DFT results

Compound  Space group  System  Method  Result
TiV2O4  Fd-3m  (100) surface, ending in half a plane of V2O4 over Ti  r2SCAN+U  shift of the outer V atoms toward the vacuum, relative to the slab midplane -0.23 Å
(01-12)-oriented rhombohedral BaNi2(AsO4)2 surface  No. 148  O-terminated, with Ni beneath  r2SCAN+U  shift of the outer O atoms toward the vacuum, relative to the slab midplane 0.00 Å
(0001)-oriented rhombohedral Zr5CN4 surface  No. 166  terminated by a half-occupied layer of Zr, with N, Zr, N and Zr beneath  r²SCAN  shift of the outer Zr atoms toward the vacuum, relative to the slab midplane -0.23 Å
(100)-oriented tetragonal TiRu4Al3 surface  No. 139  TiRu4Al3-terminated, with TiRu4Al3 beneath  r²SCAN  shift of the outer Al atoms toward the vacuum, relative to the slab midplane -0.03 Å; shift of the outer Ru atoms toward the vacuum, relative to the slab midplane -0.03 Å; shift of the outer Ti atoms toward the vacuum, relative to the slab midplane -0.11 Å
(110)-oriented orthorhombic TeO2 surface  No. 26  O-terminated, with TeO beneath  r2SCAN+rVV10  shift of the outer O atoms toward the vacuum, relative to the slab midplane 0.38 Å
(101)-oriented tetragonal YOF surface  -  F-terminated, with O beneath  r²SCAN  shift of the outer F atoms toward the vacuum, relative to the slab midplane -0.43 Å
(010)-oriented orthorhombic Ba8IrPt2Au surface  No. 65  Ba-terminated, with Ba and Ba4IrPt2Au beneath  r²SCAN  shift of the outer Ba atoms toward the vacuum, relative to the slab midplane -0.20 Å
(11-20)-oriented rhombohedral Sr4CoO6 surface  No. 167  terminated by 2 Sr, with 2 O beneath  r2SCAN+U  shift of the outer Sr atoms toward the vacuum, relative to the slab midplane -0.23 Å